First-principles data

Compound, Functional, Remark, Result
interstitial Si inside the layer in free-standing monolayer MoSi2N4, DFT-HSE06, the same atoms are lower as another defect; not checked against measurements, formation energy when neutral (from diamond-structure Si) 7.53 eV
Pd_S in free-standing monolayer 2H-MoS₂, DFT-HSE06, "a hybrid suits the metal reservoir poorly; a lower bound, as the guest's own compounds aren't counted; not checked against measurements", "neutral defect formation energy (Mo-rich, Pd from fcc Pd) 0.92 eV; neutral defect formation energy (S-rich, Pd from fcc Pd) 2.38 eV"
substitutional point defect Cr_B in an unsupported h-BN monolayer, DFT-HSE06, "depends on the cell's size; a hybrid suits the metal reservoir poorly; a lower bound, as the guest's own compounds aren't counted; not checked against measurements", "ΔEf, neutral charge state, B-rich, Cr supplied by bcc Cr 4.58 eV; ΔEf, neutral charge state, N-rich, Cr supplied by bcc Cr 1.91 eV"
Ti on an outer site of S in free-standing monolayer TiS3, rev-vdW-DF2, not checked against measurements, formation energy when neutral (from hcp Ti and α-S) -0.66 eV; E^f(q = 0) at the Ti-rich limit -2.05 eV; E^f(q = 0) at the S-rich limit 3.50 eV
Cl_Te in free-standing monolayer 2H-WTe₂, rev-vdW-DF2, depends on the cell's size; a carrier spreads over the cell; not checked against measurements, E^f[D^0] with Cl₂ gas and solid Te as reservoirs 0.26 eV
Mo_W in free-standing monolayer 2H-WS₂, r2SCAN+rVV10, not checked against measurements, E_f (q = 0) relative to bcc Mo and bcc W -0.25 eV
Sb on In's site beside a vacancy of Se in free-standing monolayer InSe, r2SCAN+rVV10, "a lower bound, as the guest's own compounds aren't counted; not checked against measurements", "zero-charge defect formation energy, indium-rich growth conditions, solid Sb as reference phase 2.18 eV; zero-charge defect formation energy, selenium-rich growth conditions, solid Sb as reference phase 2.18 eV"
Sn_Mo in free-standing monolayer 2H-MoTe₂, rev-vdW-DF2, not checked against measurements, formation energy when neutral (from α-Sn and bcc Mo) 3.10 eV
Te replacing one P atom in isolated phosphorene, r2SCAN+rVV10, not checked against measurements, formation energy when neutral (from solid Te and black P) 1.35 eV; formation energy when neutral (with P from the monolayer itself and the rest from the elements) 1.44 eV
Zr on W's site beside O on Se's site in free-standing monolayer 2H-WSe2, rev-vdW-DF2, not checked against measurements, "formation energy when neutral (from hcp Zr, O2 gas, bcc W and solid Se) -3.26 eV"
Re_W point defect in suspended monolayer WSi₂N₄, rev-vdW-DF2, depends on the cell's size; not checked against measurements, "E_f(q = 0), μ_Re = μ(hcp Re), μ_W = μ(bcc W) 2.56 eV"
interstitial N inside the layer in free-standing monolayer ZrNCl (β), r2SCAN+rVV10, not checked against measurements, "formation energy for charge state q = 0, with N₂ gas as the source 3.51 eV"
vacancy of S in free-standing monolayer WSSe (Janus 2H), r2SCAN+rVV10, not checked against measurements, formation enthalpy of the neutral defect relative to α-S 3.35 eV
H_Se in free-standing monolayer 2H-MoSe₂, r2SCAN+rVV10, "a lower bound, as the guest's own compounds aren't counted; not checked against measurements", "neutral defect formation energy (Mo-rich, H from H₂ gas) 1.38 eV; neutral defect formation energy (Se-rich, H from H₂ gas) 2.40 eV"
N adatom on freestanding monolayer 1T-HfS₂, r2SCAN+rVV10, the same atoms are lower as another defect; not checked against measurements, "formation energy for charge state q = 0, with N₂ gas as the source 3.13 eV"
an adatom of Zr on free-standing monolayer 1T-ZrS2, rev-vdW-DF2, not checked against measurements, neutral formation energy referenced to hcp Zr 0.20 eV; E^f(q = 0) at the Zr-rich limit 0.20 eV; E^f(q = 0) at the S-rich limit 4.90 eV
vanadium-on-platinum defect in a suspended monolayer of 1T-PtSe₂, DFT-HSE06, "a hybrid suits the metal reservoir poorly; a lower bound, as the guest's own compounds aren't counted; not checked against measurements", "ΔEf, neutral charge state, Pt-rich, V supplied by bcc V -0.73 eV; ΔEf, neutral charge state, Se-rich, V supplied by bcc V -2.28 eV"
Ga_Sn in free-standing monolayer 1T-SnS₂, DFT-HSE06, not checked against measurements, neutral defect formation energy (solid gallium and α-tin references) 1.11 eV
Sb_Ga point defect in suspended monolayer GaTe, r2SCAN+rVV10, not checked against measurements, neutral-defect formation energy with μ_Sb and μ_Ga from solid Sb and solid Ga 1.99 eV
Cd_Ga point defect in suspended monolayer GaS, rev-vdW-DF2, "a lower bound, as the guest's own compounds aren't counted; not checked against measurements", "neutral defect formation energy under Ga-rich conditions, with μ_Cd referenced to hcp Cd 1.39 eV; neutral defect formation energy under S-rich conditions, with μ_Cd referenced to hcp Cd 0.11 eV"
a vacancy of Cl in free-standing monolayer BiOCl, r2SCAN+rVV10, not checked against measurements, "formation energy for charge state q = 0, with Cl₂ gas as the source 3.73 eV"
Re on Zr's site in free-standing monolayer 1T-ZrSe2, rev-vdW-DF2, "a lower bound, as the guest's own compounds aren't counted; not checked against measurements", "neutral defect formation energy under Zr-rich conditions, with μ_Re referenced to hcp Re 4.62 eV; neutral defect formation energy under Se-rich conditions, with μ_Re referenced to hcp Re 0.72 eV"
adatom of Sn on free-standing puckered monolayer SnSe, r2SCAN+rVV10, not checked against measurements, formation enthalpy of the neutral defect relative to α-Sn 1.59 eV; E^f(q = 0) at the Sn-rich limit 1.59 eV; E^f(q = 0) at the Se-rich limit 2.24 eV
extra S atom on the Se side of free-standing Janus monolayer MoSSe in the 2H phase, DFT-HSE06, not checked against measurements, formation enthalpy of the neutral defect relative to α-S 1.39 eV